Calculated properties

orthorhombic Tl4SeS2 (Cmcm) by r²SCAN+rVV10 => DOS(E_F) (with SOC) 0.02 per eV per atom
SrCuGa2Al (I-4m2) by r2SCAN => mean atoms-in-molecules (AIM) charge on Sr 1.35 e, mean atoms-in-molecules (AIM) charge on Cu -0.39 e, mean atoms-in-molecules (AIM) charge on Ga -1.09 e, mean atoms-in-molecules (AIM) charge on Al 1.22 e
tetragonal AgYP2 (P4/nmm) by r2SCAN => L* value 71, CIELAB red-green coordinate a* -3, b* value 4, chroma in the CIE L*a*b* colour space 6
tetragonal ordered BaMg2In0.5Ga1.5 (P-4m2) by r2SCAN => ⟨ε_2^inter⟩ (800–2500 nm) 26